We ran rev-vdW-DF2//PBE0-D3(BJ) on the gas-phase reaction SiBrCl3 → SiBrCl2 + Cl (remark: not checked against measurements) and found that its reaction enthalpy at 298 K is 428.4 kJ/mol.
When the gas-phase reaction Sc(Me-amd)Cp2 → Sc(CH3NC(CH3)NCH2)Cp2 + H (Me-amd: N,N'-dimethylacetamidinate) is calculated with PBE0-D3(BJ) (remark: not checked against measurements), the reaction enthalpy at 298 K is 340.3 kJ/mol and the reaction entropy at 298 K and 1 bar is 105 J/(mol K).
When the gas-phase reaction SiMe4 + H2S → SiMe3(SH) + CH4 is calculated with ωB97M(2)//PBE0-D3(BJ) (remark: not checked against measurements), the reaction enthalpy at 298 K is -66.0 kJ/mol.
When the gas-phase reaction Mo(EtCp)(CO)2(NO) + NH3 → Mo(NH2)(CO)2(NO) + EtCpH is calculated with r²SCAN-D4//PBE0-D3(BJ) (remark: not checked against measurements), the reaction enthalpy at 298 K is 194.5 kJ/mol.
We ran r²SCAN+rVV10//PBE0-D3(BJ) on the gas-phase reaction SiCl3N(C(CH3)(NCH3))(CH3) → CH3NC(CH3)NCH2 + SiHCl3 (remark: not checked against measurements) and found that its reaction enthalpy at 298 K is 218.9 kJ/mol.
When the gas-phase reaction Nb(NEt2)5 + NH3 → Nb(NH2)(NEt2)4 + HNEt2 is calculated with r²SCAN-D4//PBE0-D3(BJ) (remark: not checked against measurements), the reaction enthalpy at 298 K is -19.2 kJ/mol.
We ran CCSD(T)//ωB97X-D3(BJ) on the gas-phase ligand exchange BCl3 + BH3 → BHCl2 + BH2Cl (remark: not checked against measurements) and found that its enthalpy of reaction at 298 K is -26.7 kJ/mol.
When the gas-phase reaction Ti(N(CH3)2)3Cp → Ti(CH3NCH2)(N(CH3)2)Cp + HN(CH3)2 is calculated with CCSD(T)//PBE0-D3(BJ) (remark: not checked against measurements), the reaction enthalpy at 298 K is 160.8 kJ/mol.